At the MACE-MPA-0 (machine-learned potential) level, In8O8STe3 (P4/mmm, No. 123) shows a formation enthalpy of -1.0 eV atom⁻¹. At the DFT (LDA) level, Y2Sc3N5 (C2/m, No. 12) shows a formation enthalpy of -2.3 eV atom⁻¹. At the vdW-DF-C09 level, cubic SnSrO3 (Pm-3m, No. 221) shows a formation enthalpy of -2.4 eV atom⁻¹. According to PW91, InTeCl (P63mc) (remark: doubtful: it includes the strain energy of another functional's geometry) has a formation enthalpy of -0.6 eV atom⁻¹.